Crystal  Symmetry  System  Method  Remark  Result
ordered GaP0.5Sb0.5  R3m  (0001) plane strained biaxially by -1.2%  HSE06  -  mean atomic volume 24.0 Å³ per atom
Ca2PdNiZn  Imm2  +3% biaxial strain in the (001) plane  PET-OMat-S (machine-learned potential)  -  ΔE vs. the undeformed cell 9.610 meV/atom; mean biaxial stress (tension positive) 2.462 GPa
ordered In0.5Ga0.5YN2  R3m  +1.2% axial strain in the [11-20] direction  DD-r2SCANH  -  computed energy band gap 1.90 eV
ScHfIrRh  F-43m  -  rSCAN  -  mean atomic volume 17.0 Å³ per atom
SrMgAg2Ga2  P-3m1  -  PBEsol  -  electronic density of states near the Fermi level (within about 0.2 eV) 0.411 states/eV per atom; polarization-averaged intraband plasma energy 5.290 eV; Drude plasma frequency for light polarized in the basal plane 6.148 eV; Drude ħω_p (c-axis component) 2.893 eV; bulk resistivity × MFP, directional mean 13.87 10⁻¹⁶ Ω m²; ab-plane ρ × λ 10.77 10⁻¹⁶ Ω m²
hcp hafnium metal  -  (10-10) plane strained biaxially by +0.5%  PBEsol  without LO-TO splitting  maximum zone-center phonon frequency (no LO-TO splitting) 101 cm⁻¹
ordered Rb0.5Cs0.5O3  Cmmm  -  r²SCAN  -  formation energy -0.62 eV per atom
BeCd3Te3Se  R3m  -  r²SCAN  -  computed minimum direct band gap 1.487 eV
SrMgIn2  Fm-3m  -  HSE06  -  computed energy band gap 0.00 eV
ordered Sn0.6Ge0.4Te2  P-3m1  -  rVV10  -  formation energy -0.06 eV per atom
kesterite Ag2ZnSnTe4  -  (001) plane strained biaxially by +1.5%  HSEsol  -  computed energy band gap 0.83 eV
HfAl5  Cmmm  -  HSE06  -  wavenumber of the lowest-lying optical phonon at the Brillouin zone centre (negative if imaginary) 148.0 cm⁻¹